Task: estimate the HSE result for an O vacancy defect near the interface of an amorphous SiO2 film with a β-Ga2O3(-201) substrate (3.0 Å into the amorphous SiO2 from interface 1, at a site bonded to 2 Si) (remark: one site in one model; one charge is only metastable; not converged with the cell's size; this method missed its lab check).
Answer: (+2/+1) charge-state transition level above the valence-band edge of β-Ga2O3 4.32 eV, transition level below conduction band of β-Ga2O3 (+2/+1) -0.13 eV, (+2/+1) charge transition level above the a-SiO2 VBM 5.09 eV and depth of the (+2/+1) defect level below the conduction band edge of amorphous SiO2 2.38 eV